Na4C4P3N (Fmm2) (C2 order) was studied in HSE06 hybrid DFT, where its energy relative to the Fmm2 order equals -4.282 meV/atom.